First-principles data

- orthorhombic MoO3 (Pna2_1, orthorhombic): r2SCAN (remark: signs depend on the cell's orientation) second-order non-linear optical coefficient d33 -11.4 pm/V, second-order non-linear optical coefficient d32 2.07 pm/V, second-order non-linear optical coefficient d31 0.61 pm/V
- BaMn(SO4)2 (P321): r2SCAN+U and HSE06 max. polar LO freq. 1216 1/cm
- monoclinic O6Re2Sb (C2/c, monoclinic): r2SCAN with spin–orbit coupling (remark: The undoped crystal's own electrons and holes change the coefficient by 10 μV/K or more up to 10²¹ per cm³ at 300 K, up to 10²¹ at 600 K and up to 10²¹ at 900 K, and the second set's often at heavier doping and lower temperature too. Those values, of which some even have their sign reversed, hang on the overlap, and on giving electrons and holes the same relaxation time. r2SCAN can close a real gap. HSE06 gives these bands no gap) intrinsic Seebeck coefficient along the least conductive principal axis at 300 K -2 μV K⁻¹, intrinsic Seebeck coefficient along the least conductive principal axis at 600 K 2 μV K⁻¹, intrinsic Seebeck coefficient along the least conductive principal axis at 900 K 6 μV K⁻¹
- monoclinic Pb6Se5 (C2/m, monoclinic), electrons: r2SCAN with spin–orbit coupling (remark: The undoped crystal's own electrons and holes change the coefficient by 10 μV/K or more up to 10²¹ per cm³ at 300 K, up to 10²¹ at 600 K and up to 10²¹ at 900 K, and the second set's often at heavier doping and lower temperature too. Those values hang on the overlap, and on giving electrons and holes the same relaxation time. r2SCAN can close a real gap. HSE06 gives these bands no gap) maximum power factor per unit relaxation time (PF/τ) at 300 K 8.2 ×10¹⁰ W/(m K² s), maximum power factor per unit relaxation time (PF/τ) at 600 K 15 ×10¹⁰ W/(m K² s), maximum power factor per unit relaxation time (PF/τ) at 900 K 12 ×10¹⁰ W/(m K² s)
- orthorhombic BaCCuF2O3 (Pbcm, orthorhombic), at 300 kelvin: r2SCAN cubic anharmonic force as a percentage of the harmonic force at classical thermal displacements 15, Γ_4ph as a percentage of Γ_total for heat-carrying phonons 11, tunnelling contribution as a percentage of thermal conductivity 18
- tetragonal O6RhSbSn (P4_2nm, tetragonal), electrons: HSE06 with spin–orbit coupling 900 K Seebeck coefficient when doped to 1e+18 carriers per cubic centimeter -548 μV K⁻¹, 900 K Seebeck coefficient when doped to 1e+19 carriers per cubic centimeter -354 μV K⁻¹, 900 K Seebeck coefficient when doped to 1e+20 carriers per cubic centimeter -193 μV K⁻¹, 900 K Seebeck coefficient when doped to 1e+21 carriers per cubic centimeter -95 μV K⁻¹
- monoclinic Ag2SSe2Te (Cc, monoclinic): r2SCAN+rVV10 and r2SCAN (remark: signs depend on the cell's orientation) piezo constant e11 0.46 C m⁻², piezo constant e12 -0.06 C m⁻², piezo constant e13 0.56 C m⁻², piezo constant e15 -0.54 C m⁻², piezo constant e24 -0.47 C m⁻², piezo constant e26 -0.18 C m⁻²
- monoclinic FeNaO8Se2 (C2/m, monoclinic), at 300 kelvin: r2SCAN+U median phonon MFP for thermal transport 5.5 nm, v_median of heat-carrying phonons 2.5 km/s, median heat-carrier lifetime 2.5 ps
- orthorhombic F5K2Y (Pnma, orthorhombic), at 300 kelvin: r2SCAN phononic part of the thermal conductivity for heat flow along the crystallographic a axis 1.2 W m-1 K-1, κ_ph ∥ b 1.6 W m-1 K-1, c-axis phonon thermal conductivity k_ph 1.1 W m-1 K-1
- monoclinic HO3PSn (Cc, monoclinic), holes: HSE06 with spin–orbit coupling 900 K Seebeck coefficient when doped to 1e+18 carriers per cubic centimeter 699 μV K⁻¹, 900 K Seebeck coefficient when doped to 1e+19 carriers per cubic centimeter 501 μV K⁻¹, 900 K Seebeck coefficient when doped to 1e+20 carriers per cubic centimeter 305 μV K⁻¹, 900 K Seebeck coefficient when doped to 1e+21 carriers per cubic centimeter 125 μV K⁻¹
- tetragonal Cl6Cs2CuMn (P4/nmm, tetragonal), at 300 kelvin: r2SCAN+U+rVV10 cubic anharmonic force as a percentage of the harmonic force at classical thermal displacements 26, Γ_4ph as a percentage of Γ_total for heat-carrying phonons 17, tunnelling contribution as a percentage of thermal conductivity 19
- IrSi3P2 (P1): r2SCAN optical dielectric constant 15.3, ionic contribution to the dielectric constant 2.76, optical index n 3.91, optical birefringence 0.265, sub-gap reflectivity R 0.351, electronic contribution to the polarizability 19.8 Å³ per formula unit
- alpha-Zn3(PO4)2 (C2/c): r2SCAN heat capacity per unit mass at constant volume and 298 K 0.566 J/g·K
- orthorhombic AgBa4CuO6 (Cmcm, orthorhombic), at 300 kelvin: r2SCAN median phonon MFP for thermal transport 34 nm, v_median of heat-carrying phonons 2.3 km/s, median heat-carrier lifetime 15 ps
- monoclinic Ga2Te5 (Cc, monoclinic): r2SCAN with spin–orbit coupling (remark: The undoped crystal's own electrons and holes change the coefficient by 10 μV/K or more up to 10¹⁹ per cm³ at 900 K, and the second set's often at heavier doping and lower temperature too. Those values hang on the gap, and on giving electrons and holes the same relaxation time. r2SCAN usually makes a gap too narrow. HSE06 gives these bands a gap of 1.11 eV) undoped electrical conductivity over relaxation time along the best-conducting direction at 600 K 0.0056 ×10¹⁸ per Ω m s, undoped electrical conductivity over relaxation time along the best-conducting direction at 900 K 0.17 ×10¹⁸ per Ω m s, undoped electrical conductivity over relaxation time along the second principal axis at 600 K 0.0015 ×10¹⁸ per Ω m s, undoped electrical conductivity over relaxation time along the second principal axis at 900 K 0.043 ×10¹⁸ per Ω m s, σ_3/τ (undoped, 600 K) 0.00073 ×10¹⁸ per Ω m s, σ_3/τ (undoped, 900 K) 0.020 ×10¹⁸ per Ω m s
- monoclinic C9H17NO6 (P2_1, monoclinic): r2SCAN (remark: signs depend on the cell's orientation) second-order non-linear optical coefficient d23 -0.35 pm/V, second-order non-linear optical coefficient d16 0.19 pm/V, second-order non-linear optical coefficient d14 0.10 pm/V, second-order non-linear optical coefficient d22 0.02 pm/V
- rhombohedral BaSSrTe (R3m, rhombohedral): r2SCAN refractive index n_⊥ for polarisation normal to c 2.244, refractive index n_c (E ∥ c) 2.230
- CaV4O10 (Pmm2): r2SCAN+U average Ca vibrational frequency ω_av 208 1/cm, average V vibrational frequency ω_av 365 1/cm, average O vibrational frequency ω_av 443 1/cm
- rhombohedral As2BaGa2O7 (R32, rhombohedral), holes: r2SCAN with spin–orbit coupling 300 K Seebeck coefficient when doped to 1e+18 carriers per cubic centimeter 758 μV K⁻¹, 300 K Seebeck coefficient when doped to 1e+19 carriers per cubic centimeter 560 μV K⁻¹, 300 K Seebeck coefficient when doped to 1e+20 carriers per cubic centimeter 366 μV K⁻¹, 300 K Seebeck coefficient when doped to 1e+21 carriers per cubic centimeter 189 μV K⁻¹
- monoclinic Cu2SSe3SnZn (Cm, monoclinic), electrons: HSE06 with spin–orbit coupling 900 K Seebeck coefficient when doped to 1e+18 carriers per cubic centimeter -352 μV K⁻¹, 900 K Seebeck coefficient when doped to 1e+19 carriers per cubic centimeter -220 μV K⁻¹, 900 K Seebeck coefficient when doped to 1e+20 carriers per cubic centimeter -128 μV K⁻¹
- skutterudite As3Co, holes: r2SCAN with spin–orbit coupling (remark: The undoped crystal's own electrons and holes change the coefficient by 10 μV/K or more up to 10¹⁹ per cm³ at 600 K and up to 10¹⁹ at 900 K, and the second set's often at heavier doping and lower temperature too. Those values hang on the gap, and on giving electrons and holes the same relaxation time. r2SCAN usually makes a gap too narrow. HSE06 gives these bands a gap of 0.58 eV) 900 K Seebeck coefficient when doped to 1e+18 carriers per cubic centimeter 79 μV K⁻¹, 900 K Seebeck coefficient when doped to 1e+19 carriers per cubic centimeter 96 μV K⁻¹, 900 K Seebeck coefficient when doped to 1e+20 carriers per cubic centimeter 80 μV K⁻¹
- CdBeTe2 (Cm), at 300 K: r2SCAN+rVV10 phononic part of the thermal conductivity for heat flow along the crystallographic a axis 4.8 W m-1 K-1, κ_ph ∥ b 6.8 W m-1 K-1, c-axis phonon thermal conductivity k_ph 5.9 W m-1 K-1
- melilite-type Na2O7V2Zn, electrons: HSE06 with spin–orbit coupling (remark: The electrons are so heavy that they may hop rather than move in bands, which the calculation assumes) 600 K Seebeck coefficient when doped to 1e+18 carriers per cubic centimeter -828 μV K⁻¹, 600 K Seebeck coefficient when doped to 1e+19 carriers per cubic centimeter -630 μV K⁻¹, 600 K Seebeck coefficient when doped to 1e+20 carriers per cubic centimeter -431 μV K⁻¹, 600 K Seebeck coefficient when doped to 1e+21 carriers per cubic centimeter -228 μV K⁻¹
- orthorhombic Ca2Cu (Pnma, orthorhombic): r2SCAN critical temperature T_c (Coulomb pseudopotential μ* = 0.10) 0.00 K, critical temperature T_c (Coulomb pseudopotential μ* = 0.16) 0.00 K
- rhombohedral AgO6TaW (R3, rhombohedral): r2SCAN C15 11.2 GPa
- monoclinic ordered Mg0.25Zn0.75O (Cm, monoclinic): r2SCAN average static dielectric constant 8.0, average polar phonon energy 73 meV, average phonon energy 43 meV
- CaMg2AsP (P3m1): r2SCAN (remark: signs depend on the cell's orientation) electro-optic coefficient r33 0.74 pm/V, electro-optic coefficient r51 0.12 pm/V, electro-optic coefficient r22 -0.12 pm/V, electro-optic coefficient r13 0.04 pm/V
- ScGa(BO3)2 (R-3), at 600 K: r2SCAN 50% thermal conductivity accumulation frequency 115 1/cm, 90% thermal conductivity accumulation frequency 298 1/cm
- monoclinic AgSeTeY (P2_1, monoclinic): r2SCAN+rVV10 vibrational free energy F_vib at T = 50 K 19 meV/atom, vibrational free energy F_vib at T = 100 K 12 meV/atom, vibrational free energy F_vib at T = 200 K -17 meV/atom, vibrational free energy F_vib at T = 298 K -57 meV/atom, vibrational free energy F_vib at T = 600 K -226 meV/atom, vibrational free energy F_vib at T = 1000 K -509 meV/atom
- alpha-Ag3O4V: r2SCAN with spin–orbit coupling (remark: The undoped crystal's own electrons and holes change the coefficient by 10 μV/K or more up to 10¹⁸ per cm³ at 900 K, and the second set's often at heavier doping and lower temperature too. Those values hang on the gap, and on giving electrons and holes the same relaxation time. r2SCAN usually makes a gap too narrow. HSE06 gives these bands a gap of 2.03 eV) intrinsic σ/τ at 600 K 0.00015 ×10¹⁸ per Ω m s, intrinsic σ/τ at 900 K 0.011 ×10¹⁸ per Ω m s
- TlF (Pbcm), holes: r2SCAN with spin–orbit coupling 600 K Seebeck coefficient when doped to 1e+18 carriers per cubic centimeter 831 μV K⁻¹, 600 K Seebeck coefficient when doped to 1e+19 carriers per cubic centimeter 632 μV K⁻¹, 600 K Seebeck coefficient when doped to 1e+20 carriers per cubic centimeter 435 μV K⁻¹, 600 K Seebeck coefficient when doped to 1e+21 carriers per cubic centimeter 242 μV K⁻¹
- chalcopyrite CdSb2Si: r2SCAN dE_g/dT due to thermal expansion at 300 K -0.23 meV/K, implicit (lattice dilation) part of the zero-point bandgap correction -30 meV, lattice-expansion term of the band-gap renormalisation at 300 K -79 meV